| Formula | System | Theory | Remark | Result |
|---|---|---|---|---|
| substitution step from [TeO(OH)$_5$]⁻ to [TeOF(OH)$_4$]⁻ in water (HF consumed, H$_2$O released) | - | DLPNO-CCSD(T)/CBS//B3LYP-D4 plus ωB97M-V/SMD solvation with no outer waters | not checked against measurements, and ωB97M-V/SMD's mean absolute error on binding constants is 8.1 log units | log10 equilibrium constant (25 °C) 6.9 |
| monoclinic HfO$_2$(001) (aminated, bridging NH$_2$: 3.8 nm⁻², bridging OH: 3.8 nm⁻²) | reaction N-H* + SiMe3(NMe2) → N-SiMe3* + HNMe2 (SiMe3(NMe2) = (dimethylamino)trimethylsilane), 1.06 nm² supercell | ωB97M-V//r²SCAN+rVV10 | r2SCAN+rVV10 missed its lab check on barriers; a lower path may exist; the slab has a lower form | surface reaction barrier starting from the adsorbed state 1.57 eV; TS energy relative to separated reactants 0.80 eV |
| 2H-tungsten diselenide | Si on the Se site | DD-RSH-CAM | - | highest stable charge state 0.00 e |
| gas-phase dissociation α-terpinene → C7H9 (SMILES CC1=CC=[C]CC1) + iPr | parent molecule: 1-isopropyl-4-methyl-1,3-cyclohexadiene | PBE0-D3(BJ)//ωB97X-D3(BJ) | not checked against measurements | BDE at 0 K 4.08 eV |